{"compound": "reaction Zr(N(CH3)2)4* → Zr(CH3NCH2)(N(CH3)2)3* + H* on Al-terminated D023-ZrAl3(110)", "method": "r²SCAN+rVV10//rev-vdW-DF2", "remark": "the same calculation in rev-vdW-DF2 missed its lab check; the barrier may be too low, as DFT didn't follow the whole path", "transition-state energy relative to the adsorbed reactant [eV]": 0.86, "transition-state level on the energy profile, with the gas-phase reactant as zero [eV]": -1.95}
{"compound": "Cu2O(111), initially unterminated, after 4.8 O/nm² were exchanged for 2 Cl each", "system": "removal of one surface atom as CuCl(g), 1.24 nm² cell", "method": "RPBE//r²SCAN+rVV10", "remark": "not checked against measurements; a rebuilt layer, which a real surface needn't reach; an upper bound", "energy of removal at the most favourable site found, using surface ligands where any are needed [eV]": 2.10}
{"compound": "amorphous indium-zinc oxide (1:2 In:Zn)", "system": "O atom (neighbours Zn at 1.94 Å (which has 4 O), Zn at 2.05 Å (5 O), In at 2.18 Å (5 O), In at 2.24 Å (6 O)), defect-free, quenched sample 5", "method": "HSE06 ΔSCF on r²SCAN geometries", "remark": "not checked against measurements; a learned potential made the glass", "core-electron binding energy shift ΔCEBE of O 1s from the O mean in the defect-free film [eV]": -0.05}
{"compound": "defect complex of an oxygen vacancy and an added hydrogen atom near the a-HfO2/a-SiO2 heterointerface (model 2)", "system": "1.0 Å into the amorphous HfO2 from interface 1", "method": "HISS", "remark": "one site in one model; a lower structure may be missing; the passivant doesn't stay bonded at the defect; its depth differs with its charge; not checked against measurements", "dissociation energy for release of a free H atom, defect charge q = +2 in both initial and final states [eV]": 1.71}
{"compound": "a 4-atom Ti cluster on Si(111), with one CH3 on each top Si atom", "system": "lowest form found, unreacted with the surface", "method": "DFT-PBEsol", "remark": "the same calculation in r2SCAN+rVV10 missed its lab check; includes a change of depth between the clusters; a much lower form may have been missed; rests on an intact structure that is metastable against reacting with the surface; the flat form may be barely stable, or a saddle", "splitting energy into 2-atom + 2-atom adsorbed clusters [eV]": -0.06}
{"compound": "PbZrO3", "space_group": "Pbam", "system": "interstitial Ag, with the pure elements as reservoirs", "method": "r²SCAN with HSE06 band edges", "remark": "a lower state may be missing; not checked against measurements", "defect formation energy with EF halfway between the VBM and CBM [eV]": 2.31, "favoured charge state with the Fermi energy at the middle of the band gap [e]": 1}
{"compound": "clean Ge(100)-p(2×2) with buckled dimers", "system": "N atom (bonded to N and C, and to Ge of the surface) of intact adsorbed benzotriazole, coverage 0.78 per nm²", "method": "HSE06 ΔSCF on r²SCAN+rVV10 geometries", "remark": "its lab check passed, but had no case like this; less sure, as electrons probably drifted into a level that the hole pulls down", "N 1s BE (vs. E_vac of the adsorbate-free surface, one-point calibration to experiment) [eV]": 405.78}
{"compound": "amorphous phase of In-Ga-Zn-O with 2:3:1 cation stoichiometry", "system": "O atom (neighbours Ga at 1.82 Å (which has 4 O), In at 2.05 Å (5 O), In at 2.15 Å (6 O); 1.91 Å from the defect) at an O vacancy (charge +2; the missing O was bonded to 2 In, 1 Ga and 1 Zn; nearest metals In at 2.3 Å, In at 2.6 Å, Zn at 2.7 Å, Ga at 2.7 Å and In at 3.4 Å), 1 eV broadening, energy scale calibrated to ZnO's measured peak", "method": "r²SCAN with a full core hole", "remark": "not checked against measurements; a learned potential made the glass", "X-ray absorption cross-section σ at O K-edge peak 1 of 5 [Mb]": 0.98, "O K-edge XAS peak cross-section (peak 2 of 5) [Mb]": 0.96, "O K-edge XAS peak height (absolute cross section, 3rd of 5 peaks) [Mb]": 0.58, "maximum cross-section of the 4th of 5 peaks in the O K-edge absorption spectrum [Mb]": 0.57, "maximum cross-section of the 5th of 5 peaks in the O K-edge absorption spectrum [Mb]": 0.45}
{"compound": "rhombohedral bismuth(III) selenide", "system": "Gd_Bi center", "method": "r²SCAN+rVV10 with HSE06 band edges", "remark": "this method missed its lab check", "only stable charge state [e]": 0.00}
{"compound": "O dangling bond (backed by one Al) with added H near the interface of amorphous Al2O3 on monolayer WSe2", "system": "1.0 Å into the amorphous Al2O3 from interface 2", "method": "HISS", "remark": "one site in one model; a nearby site is lower; a lower state of another sort isn't counted; includes a wider rearrangement of the stack; the defect moves or rebonds away from this site; a lower structure may be missing; not checked against measurements", "energy released on binding a free H atom, Fermi level at the valence band maximum of monolayer WSe2 [eV]": 4.94, "Eb relative to an isolated H atom (positive if bound), EF at midgap of monolayer WSe2 [eV]": 4.04, "binding energy of H relative to the free atom (positive = bound), Fermi energy at the conduction band edge of monolayer WSe2 [eV]": 3.13}
{"compound": "β-Si3N4", "space_group": "P63/m", "system": "Tc on Si's site, charge -2, spin 1/2, about C1 symmetry", "method": "DD-PBE0 on HSE06 geometries", "sum of N atomic spin populations [electrons]": 0.20, "sum of Si atomic spin populations [electrons]": 0.07, "sum of Tc atomic spin populations [electrons]": 0.73}
{"compound": "N2H4* → 2 NH2* on I-precovered Mo(110) (6.2 I/nm²)", "system": "1.12 nm² cell", "method": "harmonic transition-state theory on rev-vdW-DF2", "remark": "this method missed its lab check on clean surfaces' barriers; any barrier to entering the layer is left out; only an estimate, as no saddle converged", "log10(reaction probability per collision from the gas) at 300 °C, site blocking by the layer ignored": -0.2}